{"compound": "TiAu4", "space_group": "C2/m", "system": "Mn substituting for Ti, 1 in 6", "method": "DFT-PBEsol", "electronic density of states near the Fermi level (within about 0.4 eV) [states/eV per atom]": 0.428, "spin polarization near the Fermi level [%]": 6.49, "total spin moment ms of the cell [μB]": 4.764, "max. atomic spin moment ms [μB]": 4.167}
{"compound": "Hf₂TiN₂", "space_group": "P2/m, No. 10", "method": "PW91", "electronic density of states near the Fermi level (within about 0.4 eV) [states/eV per atom]": 0.445}
{"compound": "ordered W₀.₅Mo₀.₅Si₂", "space_group": "Imma, No. 74", "system": "gallium-on-silicon substitution (Ga_Si) (next to 3 Mo, 5 Si and 2 W), 1 out of 24", "method": "DFT-r2SCAN", "remark": "doubtful", "electronic density of states near the Fermi level (within about 0.4 eV) [states/eV per atom]": 0.133}
{"compound": "WHf₃Se₈", "space_group": "Pmm2, No. 25", "system": "phosphorus-on-selenium substitution (P_Se) (site 4 of 4), 1 out of 16", "method": "rVV10", "electronic density of states near the Fermi level (within about 0.4 eV) [states/eV per atom]": 0.427}
{"compound": "RuCoNi₂Si₈", "space_group": "P4/mmm, No. 123", "method": "DFT-r2SCAN", "electronic density of states near the Fermi level (within about 0.4 eV) [states/eV per atom]": 0.281}
{"compound": "NiAs-type NiTe", "space_group": "P63/mmc", "system": "neutral Ni vacancy, under +0.5% of biaxial strain in the (0001) plane, 32-atom cell", "method": "DFT-PBEsol", "electronic density of states near the Fermi level (within about 0.4 eV) [states/eV per atom]": 0.617}
{"compound": "GaSiGe₂", "space_group": "P1, No. 1", "system": "neutral native germanium interstitial (Geᵢ), 32-atom host supercell", "method": "PBE+D3(BJ)", "electronic density of states near the Fermi level (within about 0.4 eV) [states/eV per atom]": 0.361}
{"compound": "Nb₂W₂Al₁₁Zn", "space_group": "Cm, No. 8", "system": "two widely spaced dopants", "method": "DFT-r2SCAN", "electronic density of states near the Fermi level (within about 0.4 eV) [states/eV per atom]": 0.226, "pair binding energy (negative = bound) [eV]": 0.189}